Compound	System	Method	Remark	Reaction energy (final less initial state) [eV]
SiO₂/Si(001) interface with a nearby oxygen vacancy	0.0 Å into the Si from interface 1, total charge 0, reaction: among the atoms of Si-Si + HCl, a step that breaks Si-Si and Cl-H and forms Si-H, Si-H and Si-Cl	HISS	one path at one site in one model; not checked against measurements	0.64
O vacancy near the Al₂O₃/As-terminated GaAs(001) interface	2.2 Å into the amorphous Al2O3 from interface 1, the upper As-terminated (001) face of GaAs against Al2O3, total charge +1, reaction: H in the O vacancy → the vacancy + H on a nearby anion	HISS	one path at one site in one model; an end point may not be fully relaxed; not checked against measurements	1.76
Ga dangling bond backed by two As atoms and one O atom near the Al₂O₃ interface with the cation-terminated (001) face of In₀.₅Ga₀.₅As	0.5 Å into the In0.5Ga0.5As from interface 2, the lower cation-terminated (001) face of In0.5Ga0.5As against Al2O3, total charge 0, reaction: among the atoms of Ga-H + HCl, a step that breaks Ga-H, Al-O, Al-O and O-H and forms Ga-Cl, In-Cl and H-H	HISS	one path at one site in one model; an end point may not be fully relaxed; the start differs between HSE06 and r2SCAN; not checked against measurements	-0.71
dangling bond of O3≡Si• type near the SiO₂/Si₀.₇₅Ge₀.₂₅(110) interface (Si₀.₇₅Ge₀.₂₅ strained to Si)	4.3 Å into the amorphous SiO2 from interface 2, total charge 0, reaction: Si• + HCl → Si-Cl + H	r²SCAN+rVV10	one path at one site in one model; an end point may not be fully relaxed; not checked against measurements	-0.84